r2SCAN molecular dynamics run on monolayer of WS2, one impact of a neutral 25 eV Ar atom, incident along the normal, on a line that passes 0.49 Å from S at the top and 1.42 Å from W 1.6 Å below the top, slab at 0 K (remark: not checked against measurements; one trajectory, not a mean) finished: number of the slab's bonds left broken = 0.00